At the HSEsol level, the (100) surface of Sr2As (space group I4/mmm) (9.5 Å film) (remark: doubtful: it includes the strain energy of another functional's geometry) shows a surface energy of 0.42 J/m².
At the DFT-LDA level, the (10-10) surface of Pt3Pd (space group P63/mmc) (9.4 Å film) (remark: doubtful) shows a density of states within about 0.2 eV of the Fermi level of 1.205 states/eV per atom.
At the N12 level, bismuth incorporated on the antimony sublattice (next to 3 Pt and 1 Sb) in IrPt<sub>3</sub>Sb<sub>8</sub> (iridium platinum antimonide) (space group #148) (12.5% Bi) (remark: doubtful) shows a density of states within about 0.4 eV of the Fermi level of 0.395 states/eV per atom.
According to HISS+SOC, the (110) surface of Ba2SeTe (space group P4/mmm) (16.9 Å film) has a calculated smallest direct gap of 2.522 eV.
According to DFT (r2SCAN), CdMg<sub>3</sub>Zn<sub>2</sub>O<sub>6</sub> (cadmium magnesium zinc oxide) (space group #8) has an energy of mixing from CdZn5O6 and CdMg5O6 in the Cm structure of -4.657 meV/atom.
According to DFT (PBEsol), Sr2AgPdNi4Au4 (space group C2) has a volume of 17.7 Å³ per atom.
At the hybrid DFT (HSE06) level, BaPtGa (space group P213) shows a density of states within about 0.4 eV of the Fermi level of 0.515 states/eV per atom.
According to DFT (PBEsol), silicon incorporated on the germanium sublattice (site 8 of 9) in Ge<sub>9</sub>C (space group #160) (1 in 36) has a substitution energy of -0.35 eV.
According to SevenNet-l3i5 (machine-learned potential), a neutral gold-on-palladium antisite (site 5 of 5) in Pd<sub>12</sub>Au<sub>3</sub>Sb (palladium gold antimonide) (space group #123) (32-atom cell, from the pure elements) has a formation energy of 0.05 eV.
At the BEEF-vdW level, the (10-11) surface of corundum-type V2O3 (space group R-3c) (7.9 Å film) (remark: doubtful: it includes the strain energy of another functional's geometry) shows a surface energy of 1.43 J/m².
At the r²SCAN+SOC level, a free-standing 2D crystal of HfZr<sub>2</sub>TiTe<sub>8</sub> (hafnium zirconium titanium telluride) (space group #10) (1 layer) (remark: doubtful: it includes the strain energy of another functional's geometry) shows a formation energy of -0.95 eV per atom.
At the DFT (r2SCAN) level, BaCo<sub>2</sub>Ge<sub>2</sub> (barium cobalt germanide) (space group #139) shows a density of states within about 0.2 eV of the Fermi level of 0.324 states/eV per atom.
According to DFT (r2SCAN), the (010) surface plane of Ti<sub>6</sub>O (titanium oxide) (space group #65) (4.1 Å film) has a work function of 3.58 eV.
At the hybrid DFT (HSE06) level, calcium incorporated on the strontium sublattice (site 1 of 2) in Sr<sub>3</sub>Zr<sub>2</sub>RuO<sub>9</sub> (strontium zirconium ruthenium oxide) (space group #123) (1 in 6) shows a density of states within about 0.4 eV of the Fermi level of 0.104 states/eV per atom, a spin polarisation near the Fermi level of -91.68 %, a net spin moment of the cell of 4.079 μB and a largest spin moment on one atom of 1.303 μB.
At the HISS level, a free-standing 2D crystal of Zr<sub>3</sub>TaSe<sub>8</sub> (zirconium tantalum selenide) (space group #166) (2 layers) shows a density of states within about 0.2 eV of the Fermi level of 0.320 states/eV per atom.
At the r²SCAN+SOC level, Hf substituting for Nb (site 1 of 3) in TiNb7 (space group I4/mmm) (1 in 28) shows a substitution energy of 0.32 eV.
According to r²SCAN+D3(BJ), Ta<sub>3</sub>Zn<sub>2</sub>N (tantalum zinc nitride) (space group #213) has a formation energy of -0.64 eV per atom.
At the SG4 level, LiSr<sub>3</sub>Be<sub>3</sub>B<sub>3</sub>O<sub>9</sub>F<sub>4</sub> (space group #160) shows a calculated widest gap near the Fermi level of 4.993 eV and a calculated gap between filled and empty levels of 4.993 eV.
According to DFT (PBEsol), Cs<sub>2</sub>CuBrCl<sub>6</sub> (space group #139) has a volume of 29.1 Å³ per atom.
At the DFT (PBEsol) level, Mg<sub>4</sub>TiPt<sub>5</sub> intermetallic (space group #123) shows a density of states within about 0.2 eV of the Fermi level of 0.504 states/eV per atom, a shear modulus (Hill average) of 65.59 GPa, a Young's modulus (Hill average) of 170.4 GPa, an elastic constant C11 of 227.2 GPa, an elastic constant C12 of 78.33 GPa and an elastic constant C13 of 117.8 GPa.
At the PET-OMat-S (machine-learned potential) level, Cd<sub>4</sub>Hg<sub>4</sub>TeS<sub>7</sub> (space group #1) shows a volume of 27.7 Å³ per atom.
At the vdW-DF2 level, indium incorporated on the germanium sublattice in GeO<sub>2</sub> (space group #62) (1 in 8) (remark: doubtful: it includes the strain energy of another functional's geometry) shows a substitution energy of 1.73 eV.
At the r²SCAN+D3(BJ) level, Ta<sub>2</sub>Pt<sub>3</sub>S<sub>2</sub>Se<sub>8</sub> (space group #12) shows a density of states within about 0.4 eV of the Fermi level of 0.282 states/eV per atom.
According to GAM, a neutral Zn vacancy (site 2 of 2) in MgTiRh4Zn2 (space group P4/mmm) (32-atom cell, from the pure elements) (remark: doubtful: it includes the strain energy of another functional's geometry) has a formation energy of 3.30 eV.
According to PET-MAD-S 1.6 (machine-learned potential), palladium incorporated on the rhodium sublattice in RhSn<sub>2</sub> intermetallic (space group #140) (1 in 8) has a substitution energy of 0.25 eV.
According to DFT (r2SCAN), neutral interstitial hydrogen in Co<sub>6</sub>ZrSi<sub>4</sub> (cobalt zirconium silicide) (space group #187) (33-atom cell) has a largest shift of a host atom of 0.119 Å.
According to DFT (r2SCAN), a neutral Ag-on-Zn antisite in LaAg8Zn4 (space group C2/m) (26-atom cell) has a density of states within about 0.4 eV of the Fermi level of 0.384 states/eV per atom.
According to PET-OMat-S (machine-learned potential), K<sub>6</sub>Na<sub>6</sub>BiSb<sub>3</sub> (potassium sodium bismuth antimonide) (space group #8) has a transverse speed of sound in a polycrystal of 1.715 km/s and an elastic Debye temperature of 170.2 K.
At the DFT (r2SCAN) level, a neutral oxygen vacancy (site 3 of 3) in La<sub>3</sub>InO<sub>3</sub> (lanthanum indium oxide) (space group #12) (28-atom cell, from the pure elements) shows a formation energy of 6.53 eV.
At the DFT (r2SCAN) level, a neutral scandium-on-copper antisite (site 3 of 3) in CaSc<sub>2</sub>Cu<sub>9</sub> intermetallic (space group #12) (36-atom cell, from the pure elements) shows a formation energy of 0.55 eV.
At the hybrid DFT (HSE06) level, the (100) surface plane of HfTiCu<sub>3</sub> intermetallic (space group #129) (6.3 Å film) shows a density of states within about 0.2 eV of the Fermi level of 0.477 states/eV per atom.
According to HSE06+D3(BJ), neutral interstitial copper in AuSb<sub>2</sub>F<sub>12</sub> (space group #2) (30-atom cell, from the pure elements) (remark: doubtful: it includes the strain energy of another functional's geometry) has a formation energy of -1.87 eV.